Computed values

| Formula | Case | Method | Remark | Reaction energy (each species adsorbed separately) [eV] |
|---|---|---|---|---|
| Cl loss from SiH₃Cl* to give SiH₃* and Cl* on the Si-terminated (111) facet of CoSi₂ already carrying 5.4 Co adatoms per nm² | slab area 1.12 × 10⁻¹⁴ cm² per cell | RPBE//rev-vdW-DF2 | not checked against measurements; an adsorbed state may be short-lived; it may split as it lands | -0.44 |